the gas-phase dissociative ionization e⁻ + InCl3(NMe3) → InCl3 + NMe3⁺ + 2 e⁻ by ωB97M-V//ωB97X-D3(BJ) (remark: not checked against measurements) => thermodynamic threshold energy at 0 K 9.31 eV
gas-phase dissociative ionization e⁻ + InMe2(CH2Ph) → InMe2⁺ + CH2Ph + 2 e⁻ by r²SCAN-D4//ωB97X-D3(BJ) (remark: not checked against measurements) => thermodynamic threshold energy at 0 K 7.86 eV
gas-phase electron–TiF3Cl collision process yielding the TiF3⁺ fragment ion, a neutral Cl atom and 2 free electrons by PBE0-D3(BJ)//ωB97X-D3(BJ) (remark: not checked against measurements) => thermodynamic threshold energy at 0 K 13.38 eV
gas-phase ion-pair formation e⁻ + W(iPr)F5 → W(iPr)F4⁺ + F⁻ + e⁻ by ωB97M-V//ωB97X-D3(BJ) (remark: not checked against measurements) => thermodynamic threshold energy at 0 K 8.98 eV
gas-phase dissociative ionization e⁻ + Te(SiMe3)Cl → TeCl + SiMe3⁺ + 2 e⁻ by PBE0-D3(BJ)//ωB97X-D3(BJ) (remark: not checked against measurements) => thermodynamic threshold energy at 0 K 9.07 eV
the gas-phase dissociative ionization e⁻ + BH(NHMe)2 → B(NHMe)2 + H⁺ + 2 e⁻ by ωB97M-V//ωB97X-D3(BJ) (remark: not checked against measurements) => thermodynamic threshold energy at 0 K 18.10 eV
gas-phase ion-pair formation e⁻ + TaF5(py) → TaF5⁻ + pyridine⁺ + e⁻, py: pyridine by r²SCAN-D4//ωB97X-D3(BJ) (remark: not checked against measurements) => thermodynamic threshold energy at 0 K 9.21 eV
gas-phase dissociative electron attachment e⁻ + ZnMe(tBu) → Zn(tBu)⁻ + CH3 by B2GP-PLYP-D3(BJ)//ωB97X-D3(BJ) (remark: not checked against measurements) => thermodynamic threshold energy at 0 K 2.04 eV
gas-phase ion-pair formation e⁻ + nPrCOOH → CH3CH2CHC(O)OH⁺ (rearranged) + H⁻ + e⁻, parent molecule: butyric acid by B2GP-PLYP-D3(BJ)//ωB97X-D3(BJ) (remark: not checked against measurements) => thermodynamic threshold energy at 0 K 10.03 eV
electron-induced dipolar dissociation of gaseous SnF2Br into Br⁻ and SnF2⁺ by CCSD(T)//ωB97X-D3(BJ) (remark: not checked against measurements) => thermodynamic threshold energy at 0 K 8.89 eV
dissociation of an isolated GaF3 molecule into GaF2 and F⁻ upon capture of a free electron by r²SCAN-D4//ωB97X-D3(BJ) (remark: not checked against measurements) => thermodynamic threshold energy at 0 K 1.75 eV
gas-phase electron–ZrBr3 collision process yielding the ZrBr2⁺ fragment ion, a neutral Br atom and 2 free electrons by B2GP-PLYP-D3(BJ)//ωB97X-D3(BJ) (remark: not checked against measurements) => thermodynamic threshold energy at 0 K 11.75 eV
appearance of O⁺ from gaseous CoOF2 under electron impact (co-products: CoF2 + 2 e⁻) by PBE0-D3(BJ)//ωB97X-D3(BJ) (remark: not checked against measurements) => thermodynamic threshold energy at 0 K 15.51 eV
electron-induced dipolar dissociation of gaseous CrOF into O⁻ and CrF⁺ by CCSD(T)//ωB97X-D3(BJ) (remark: not checked against measurements; some of this molecule's thresholds have a large triples correction) => thermodynamic threshold energy at 0 K 11.98 eV
dipolar dissociation (DD) channel e + V(O)H3 → H⁻ + [V(O)H2]⁺ + e (gas phase, rearranged cation) by r²SCAN-D4//ωB97X-D3(BJ) (remark: not checked against measurements) => thermodynamic threshold energy at 0 K 9.26 eV
gas-phase dissociative ionization e⁻ + SnH2(PMe3) → SnH(PMe3)⁺ + H + 2 e⁻ by B2GP-PLYP-D3(BJ)//ωB97X-D3(BJ) (remark: not checked against measurements) => thermodynamic threshold energy at 0 K 8.42 eV
gas-phase ion-pair formation e⁻ + AlMe3(NH3) → AlMe3⁻ + NH3⁺ + e⁻ by CCSD(T)//ωB97X-D3(BJ) (remark: not checked against measurements) => thermodynamic threshold energy at 0 K 11.16 eV
electron-induced dipolar dissociation of gaseous IF6 into F⁻ and IF5⁺ by B2GP-PLYP-D3(BJ)//ωB97X-D3(BJ) (remark: not checked against measurements) => thermodynamic threshold energy at 0 K 10.27 eV
dissociation of an isolated CHF2CF2 molecule into C2HF3 and F⁻ upon capture of a free electron, parent molecule: 1,1,2,2-tetrafluoroethyl radical by r²SCAN-D4//ωB97X-D3(BJ) (remark: not checked against measurements) => thermodynamic threshold energy at 0 K -0.54 eV
gas-phase ion-pair formation e⁻ + CrCp2 → CrCp⁺ + Cp⁻ + e⁻ by r²SCAN-D4//ωB97X-D3(BJ) (remark: not checked against measurements) => thermodynamic threshold energy at 0 K 8.62 eV
dissociative attachment process e + CFBrI2 → I + CFBrI⁻ in the gas phase by PBE0-D3(BJ)//ωB97X-D3(BJ) (remark: not checked against measurements) => thermodynamic threshold energy at 0 K -0.51 eV
the gas-phase dissociative electron attachment e⁻ + AsH2(NMe2) → AsH2⁻ + NMe2 by ωB97M-V//ωB97X-D3(BJ) (remark: not checked against measurements) => thermodynamic threshold energy at 0 K 1.06 eV
gas-phase dissociative ionization e⁻ + IrCp(C2Me2) → IrCp + MeC≡CMe⁺ + 2 e⁻, C2Me2: 2-butyne by ωB97M-V//ωB97X-D3(BJ) (remark: not checked against measurements) => thermodynamic threshold energy at 0 K 13.45 eV
gas-phase dissociative ionization e⁻ + Ga(iPr)3 → Ga(iPr)2⁺ + iPr + 2 e⁻ by PBE0-D3(BJ)//ωB97X-D3(BJ) (remark: not checked against measurements) => thermodynamic threshold energy at 0 K 8.23 eV
the gas-phase dissociative ionization e⁻ + ReO2(OH) → ReO2 + OH⁺ + 2 e⁻ by PBE0-D3(BJ)//ωB97X-D3(BJ) (remark: not checked against measurements) => thermodynamic threshold energy at 0 K 18.01 eV
dissociation of an isolated TeOCl2 molecule into TeOCl and Cl⁻ upon capture of a free electron by PBE0-D3(BJ)//ωB97X-D3(BJ) (remark: not checked against measurements) => thermodynamic threshold energy at 0 K -0.90 eV
gas-phase ion-pair formation e⁻ + Zr(iPr)(OMe)3 → Zr(iPr)(OMe)2⁺ (rearranged) + OCH3⁻ + e⁻ by ωB97M-V//ωB97X-D3(BJ) (remark: not checked against measurements) => thermodynamic threshold energy at 0 K 9.01 eV
dissociation of an isolated AlClBr molecule into AlBr and Cl⁻ upon capture of a free electron by ωB97M-V//ωB97X-D3(BJ) (remark: not checked against measurements) => thermodynamic threshold energy at 0 K -0.71 eV
the gas-phase dissociative ionization e⁻ + AlCl(NiPr2) → Al(NiPr2) + Cl⁺ + 2 e⁻ by PBE0-D3(BJ)//ωB97X-D3(BJ) (remark: not checked against measurements) => thermodynamic threshold energy at 0 K 16.37 eV
the gas-phase dissociative electron attachment e⁻ + TaF2 → TaF⁻ + F by r²SCAN-D4//ωB97X-D3(BJ) (remark: not checked against measurements; a ground state's spin is unsure) => thermodynamic threshold energy at 0 K 6.18 eV
gas-phase electron–GeFI3 collision process yielding the GeFI2⁺ fragment ion, a neutral I atom and 2 free electrons by B2GP-PLYP-D3(BJ)//ωB97X-D3(BJ) (remark: not checked against measurements) => thermodynamic threshold energy at 0 K 10.45 eV
gas-phase dissociative ionization e⁻ + MoO(Me-amd)2 → MoO(Me-amd)⁺ + Me-amd + 2 e⁻, Me-amd: N,N'-dimethylacetamidinato by PBE0-D3(BJ)//ωB97X-D3(BJ) (remark: not checked against measurements) => thermodynamic threshold energy at 0 K 10.87 eV